LAK predicts that shandite Rh3Tl2S2 (geometry optimized at the r²SCAN level) has a ρ₀λ product along a (constant mean free path approximation) of 19.7 ×10⁻¹⁶ Ω m², a c-axis ρ₀λ figure of merit in the constant-mean-free-path approximation of 19.2 ×10⁻¹⁶ Ω m² and a resistivity scaling figure of merit ρλ (constant-λ approximation, from orientation-averaged σ) of 19.5 ×10⁻¹⁶ Ω m².

transition-state theory on HSE06-D3(BJ)//r2SCAN+rVV10 predicts that the reaction O-H* + Sn(tBu)(NMe2)3 → O-Sn(tBu)(NMe2)2* + HNMe2 (first ligand exchange) on β-phase Ga2O3(010) surface after hydroxylation, with areal densities of 5.8 nm⁻² for terminal OH and 5.8 nm⁻² for bridging OH (1.37 nm² slab cell) (remark: r2SCAN+rVV10 missed its lab check on barriers; other bonds change too) has a log10 of the rate coefficient in s⁻¹ for crossing the barrier out of the adsorbed state at 100 °C of 10.8, a log10 of the rate coefficient in s⁻¹ for crossing the barrier out of the adsorbed state at 200 °C of 11.2, a log10 of the rate coefficient in s⁻¹ for crossing the barrier out of the adsorbed state at 300 °C of 11.4 and a log10 of the rate coefficient in s⁻¹ for crossing the barrier out of the adsorbed state at 400 °C of 11.5.

r2SCAN on r2SCAN+rVV10 geometries predicts that the reaction Si-C + NH3 → Si-NH2 + H-C of one molecule with one Si-C bond in organosilicate glass (SiCOH) with 25% of the bridging O atoms replaced by CH2 (Si32C16O48H32 supercell) (lowest of all such bonds tested) (remark: the same calculation in r2SCAN+rVV10 missed its lab check on reaction energies; the glass is a bond-switching model) has an overall reaction energy from the free gas molecule and guest-free glass to the product (negative if downhill) of -0.46 eV.

LAK with a full core hole on r2SCAN geometries predicts that the O atom (of those within 4 Å) whose 1s level changes most at an O vacancy (charge +2) in amorphous InGaZnO4 quenched at 3 K/ps (remark: such values missed their lab check; a learned potential made the glass; some sites aren't minima in HSE06; some sites include a lasting rearrangement of the glass) has a defect-induced shift of the O K-edge XANES centroid for the same atom (mean of 16 sites) of -0.09 eV, a shift in the centre of gravity of the O K-edge absorption with respect to the same atom in the absence of the defect, minimum across 16 sites of -0.56 eV, a highest value over 16 sites of the oxygen K-edge X-ray absorption centroid shift, referenced to the same atom without the defect of 0.20 eV and a standard deviation (1σ) of the O K-edge absorption centroid shift over 16 sites of 0.22 eV.

rev-vdW-DF2 predicts that dissociation of cyclic CH(SiH)CHCHCHCH* into (Cp)* + SiH* on Si-terminated Mo3Si(110) (remark: this method missed its lab check) has an activation barrier relative to the adsorbed reactant of 0.50 eV.

RPBE//r2SCAN+rVV10 predicts that the reaction O-H* + Hf(NEt2)4 → O-Hf(NEt2)3* + HNEt2 (first ligand exchange) on hydroxyl-covered α-Al2O3(0001) surface bearing 15.3 bridging OH groups nm⁻² (1.37 nm² slab cell) (remark: not checked against measurements; other bonds change too) has a reaction energy from separated reactants to separated products of 0.39 eV.

DFT (r2SCAN) gives Ag replacing N in TiAlN2 [I41/amd, No. 141] (alloy with ordered site occupancies) (remark: not checked against measurements) an E_sol(Ag) vs. bulk Ag and N2 of 11.10 eV.

r2SCAN-D4 on a saddle from the learned potential OrbMol-v2 gives gas-phase SiH4 activation by CuCl through oxidative addition to yield CuH(SiH3)Cl (remark: not checked against measurements; DFT didn't confirm this saddle) a transition-state electronic energy relative to the separated reactants (triplet path) of 247.2 kJ/mol.

rev-vdW-DF2 gives the reaction C2H5* + O* → C2H4* + OH* on the Ru(0001) surface (remark: this method missed its lab check) a transition-state energy relative to the separately adsorbed reactants of 1.20 eV.

r2SCAN+rVV10 predicts that a shorted capacitor of polar (Pca21) Hf0.5Zr0.5O2 (001) between Co-ended CoSi2(001) electrodes (8 cation planes thick, ordered alloy, fluorite-type CoSi2 strained to fit the film, abrupt single-domain model, polarization counted from cubic fluorite, at the interface that the polarization points toward) (remark: not checked against measurements; the electrode is strained by up to 5.1%; the film reconstructed here) has a surface density of contacts between the film's Zr and the electrode's Co of 15.1 per nm², a smallest interatomic separation between film-side Zr and electrode-side Co of 2.91 angstrom and an average length of interfacial contacts between Zr atoms of the film and Co atoms of the electrode of 3.11 angstrom.

HSE06 + Boltzmann transport with a constant mean free path gives Nb4N5 [I4/m] (geometry optimized at the r²SCAN level) (remark: the same calculation in r2SCAN missed its lab check; so anisotropic that a polycrystal's value can lie far from the mean) a single-band carrier concentration at 295 K from the absolute value of the mean RH of 0.928 ×10²² cm⁻³.

HISS gives a substitutional nitrogen impurity (N_O) in amorphous In-Ga-Zn-O of composition In:Ga:Zn = 1:1:4 (fourfold oxygen site, bonds before substitution 1.91, 1.95 and 1.96 Å to Zn and 2.18 Å to In, εF at the CBM, ½N2 and ½O2 as references) (remark: a learned potential made the glass; not checked against measurements, and a related check on crystals missed; one site in one model) a charged-state formation energy (q = +1) of 6.83 eV and a charged-state formation energy (q = -1) of 4.22 eV.

PBEsol on r2SCAN+rVV10 geometries gives Be-substituted rocksalt MgO (4 Be_Mg per 16-f.u. cell) (single SQS, zero stress, space group P1, pseudocubic axes with a ≤ b ≤ c) (remark: not checked against measurements) a ⟨Z*aa⟩ of O of -1.94 e, a mean Born charge of oxygen in the b direction of -1.95 e and a mean cc component of the Born effective charge tensor of O of -1.94 e.

r2SCAN+rVV10//rev-vdW-DF2 predicts that the reaction Al(hfac)(CH3)2* → Al(CH3)2* + hfac* on Rh(111) (hfac: hexafluoroacetylacetonate) (remark: the same calculation in rev-vdW-DF2 missed its lab check; DFT didn't follow the whole path; the slab's lower magnetic state isn't used) has a TS energy vs. gas-phase reactant of -2.23 eV.

r2SCAN + T-matrix and Boltzmann transport gives Cr on Si's site in diamond cubic Si [Fd-3m] (neutral, 2 unpaired electrons) (remark: this method missed its lab check; leaves out scattering by the defect's spin or reorientation) a number density of defects degrading the 300 K lattice thermal conductivity by 10% of 5.4e+18 per cm³ and a number density of defects degrading the 300 K lattice thermal conductivity by 50% of 1.1e+20 per cm³.

DLPNO-CCSD(T)/CBS//B3LYP-D4 plus ωB97M-V/SMD solvation with no outer waters gives the aqueous equilibrium [InCl2(H2O)4]⁺ + Cl⁻ ⇌ [InCl3(H2O)3] + H2O (remark: the same calculation in ωB97M-V/SMD missed its lab check; the method's mean absolute error on like measurements is 9.5 log units) a log10 of the complex formation constant at 25 °C of 10.3.

r2SCAN-D4/SMD//B3LYP-D4 predicts that the aqueous cleavage of the Si-Si bond of SiH3-SiH3 (a cluster model of silicon) by water (helped by NH3) (microsolvated by 3 extra waters, 1 mol/L etchant, associative route) (remark: this method missed its lab check) has a Gibbs free energy of the product complex relative to the separated reactants at 25 °C of -52.3 kJ mol⁻¹.

HSE06-D3(BJ) on r2SCAN+rVV10 geometries predicts that a stack of α-In2Se3-type Ga2Se3 (fourfold side down), α-In2Se3-type Ga2Se3 (fourfold side up) and α-In2Se3-type Ga2Se3 (fourfold side up) (bottom to top) in AbBcA BaCcB CbAaC stacking (stacking listed bottom to top, anions in uppercase) (remark: not checked against measurements) has an electrostatic potential difference (vacuum above minus vacuum below) of 1314.7 mV and an OOP 2D polarization (positive when pointing up) of 11.641 pC/m.

ωB97X-D3(BJ) predicts that gaseous SnMe2Br⁺ (singlet, cation of: bromodimethyltin) has a ZPVE of 2.003 eV.

ωB97M-V/SMD//B3LYP-D4 gives the aqueous cleavage of the Ge-H bond of Ge(GeH3)F2-H (a cluster model of germanium) by HF2⁻ (3 further explicit waters, etchant at 1 mol/L, associative path) (remark: this method missed its lab check; no saddle was found, so a constrained structure stands in for it) an activation free energy from the separated reactants to the first transition state (Ge–F bond formation) at 25 °C of 30.1 kJ mol⁻¹.

r2SCAN + Boltzmann transport with electron-phonon scattering predicts that B2 CaPd (remark: this method missed its lab check) has an intrinsic (phonon-limited) resistivity ρ at 295 K of 7.09 μΩ-cm and a phonon-limited electron mean free path at 295 K, calculated as ρλ divided by the phonon-limited resistivity of 24.1 nm.

a collision-limit estimate on r2SCAN-D4//PBE0-D3(BJ) gives the gas-phase reaction Ge(dmae)2 → Ge(dmae) + dmae (dmae: 2-dimethylaminoethoxo) (remark: not checked against measurements) an upper bound on log10(k∞/s⁻¹) at 200 °C of -18.2, an upper bound on log10(k∞/s⁻¹) at 300 °C of -11.3 and an upper bound on log10(k∞/s⁻¹) at 400 °C of -6.4.

transition-state theory on r2SCAN+rVV10 gives the reaction Ru(tmm)(CO)3 → Ru(tmm)(CO)2* + CO (Ru(tmm)(CO)3 = tricarbonyl(trimethylenemethane)ruthenium) at a full inhibitor layer of 3-hexyne (bound by hexyne + H* → C6H11*; 2.7 per nm²) on amorphous MoO3 slab with a surface OH density of 4.1 per nm², modeling the native oxide on molybdenum (cell footprint 1.46 nm², gas pressure set to 10 Pa) (remark: not checked against measurements; an unconfirmed saddle; one patch of a glass that a learned potential made; with estimated vibrations) a lg(r_net / s⁻¹) per site, competing pathways excluded, T = 150 °C of -17.4, a lg(r_net / s⁻¹) per site, competing pathways excluded, T = 250 °C of -14.2 and a lg(r_net / s⁻¹) per site, competing pathways excluded, T = 350 °C of -11.9.

r2SCAN+rVV10 predicts that 2-atom platinum cluster on the (111) surface of copper (most favorable lying-down configuration) has a shortest intracluster Pt–Pt distance of 2.58 angstrom, a nearest-neighbor distance to a surface Cu atom of 2.44 angstrom, a sum of the Bader charges of the cluster atoms of -0.77 e, a total Hirshfeld spin moment of the cluster of 0.0 μB and an adhesion energy of the cluster to the support, without cluster relaxation energy (positive = attractive) of 6.87 eV.